Computed values

With DFT (r2SCAN), we obtain for substitutional C on the O site (C_{O}) in B1 magnesium monoxide (charge -2, Oh symmetry) an average C–Mg bond length over 6 bonds to the defect C of 2.056 Å and a total spin magnetic moment of 0 μ_B.